Simulation summary

DFT-HSE06 predicts that Sr2Zn2In2GaSn3 (C2) has a heat of formation of -0.33 eV per atom.